antipolar orthorhombic (Pbca) HfO2 with Sr on 3.12% of the cation sites and Mo on 3.12% of the cation sites, stress-free, one quasi-random Hf30SrMoO64 cell by r2SCAN+rVV10 (remark: not checked against measurements) -> shortest edge of the pseudocubic cell 5.004 Å, middle edge of the pseudocubic cell 5.062 Å, longest edge of the pseudocubic cell 5.227 Å
Lu-doped polar orthorhombic HfO2 (Pca2₁) with Lu on 6.25% of cation sites and charge-compensating vacancies on 1.56% of O sites, Hf30Lu2O63 SQS supercell, one configuration, matched to the polar phase's (001) plane at 0% biaxial strain, own lowest-energy orientation by DFT (LDA) (remark: not checked against measurements) -> shortest edge of the pseudocubic cell 4.987 Å, middle edge of the pseudocubic cell 5.021 Å, longest edge of the pseudocubic cell 5.188 Å
vacancy-compensated Sr-doped Hf0.5Zr0.5O2 in the antipolar Pbca structure, 3.12% Sr on cation sites, 1.56% V_O on O sites, Zr16Hf15SrO63 SQS supercell, one configuration, matched to the polar phase's (001) plane at +3% biaxial strain, own lowest-energy orientation by DFT-r2SCAN (remark: not checked against measurements) -> shortest edge of the pseudocubic cell 4.923 Å, middle edge of the pseudocubic cell 5.209 Å, longest edge of the pseudocubic cell 5.436 Å
monoclinic (P21/c) HfO2 with La on 6.25% of the cation sites and H on 3.12% of the anion sites, stress-free, one quasi-random Hf30La2O62H2 cell by r2SCAN+rVV10 (remark: not checked against measurements) -> shortest edge of the pseudocubic cell 5.120 Å, middle edge of the pseudocubic cell 5.215 Å, longest edge of the pseudocubic cell 5.271 Å